{"formula": "Ni6IrPt", "sg": "P4/mmm, #123", "xc": "SevenNet-l3i5 (machine-learned potential)", "formation energy from the elements [eV per atom]": -0.03}